FeNiAl2 in P4/mmm by r²SCAN => modulus of rigidity 102 GPa, Young's modulus (Y) 245 GPa, lateral contraction ratio ν 0.21, mass per unit volume 5.88 g/cm3, bulk modulus under hydrostatic loading 140 GPa, universal anisotropic index 0.68
MnInO₃ in P6₃/mmc, no. 194 by r2SCAN+U => average Bader volume of Mn 8.9 Å^3, average Bader volume of In 11.6 Å^3, average Bader volume of O 12.6 Å^3
Tl₃PaF₇ in Cm, no. 8 by r²SCAN => E_f -2.94 eV atom⁻¹
Sc3HfZr4N8 in R-3m by r²SCAN => shortest Hf–N distance 2.25 angstrom, shortest Sc–N distance 2.26 angstrom, shortest Zr–N distance 2.27 angstrom
C7H11NOS in P-1 by HSE06 => theoretical lowest direct bandgap 5.21 eV, theoretical band gap with SOC 5.21 eV
CuZr4S8 in F-43m by r²SCAN => shortest Cu–S distance 2.30 angstrom, shortest Zr–S distance 2.55 angstrom
AcCrO4F in C2/m by r²SCAN => m* of holes at 7° from the c-axis 3.5 m₀, hole effective mass at 7 degrees from the direction perpendicular to the bc plane 12 m₀, hole mass along the b-axis 37 m₀
Zr₃Cu₂Zn₇ in R3̄m, no. 166 by r²SCAN => shortest Cu–Zn distance 2.48 angstrom, shortest Zn–Zn distance 2.52 angstrom, shortest Zr–Cu distance 2.96 angstrom, shortest Zr–Zn distance 2.97 angstrom
KMn(CN)₃ in P2₁/c, no. 14 by r²SCAN => average Bader volume of K 21.5 Å^3, average Bader volume of Mn 8.8 Å^3, average Bader volume of C 11.2 Å^3, average Bader volume of N 20.2 Å^3
K₂SeF₆ in P3̄m1, no. 164 by r²SCAN => E_f -2.38 eV atom⁻¹
Ag₂PSe₃ in P2₁2₁2₁, no. 19 by r²SCAN => bulk modulus K 34 GPa
Ru2PdPt3 in P4/mmm by r²SCAN => mass per unit volume 16.9 g/cm3
LaMg₂CuAu₄ in R3̄m, no. 166 by r²SCAN => La 5d orbital occupancy per atom 2.2, centre of gravity of the occupied La 5d states with respect to the Fermi energy -2.38 eV, La 4f orbital occupancy per atom 0.2, centre of gravity of the occupied La 4f states with respect to the Fermi energy -2.17 eV, Cu 3d orbital occupancy per atom 9.8, centre of gravity of the occupied Cu 3d states with respect to the Fermi energy -2.56 eV
FeV3O8 in P-1 by r2SCAN+U => theoretical lowest direct bandgap 1.03 eV
Ba4Mg3H14 in P-62m by r²SCAN => atomic volume 15.0 Å^3/atom
RbPrTe₄ in P4/nbm, no. 125 by r2SCAN+rVV10 => electron effective mass 0.52 m₀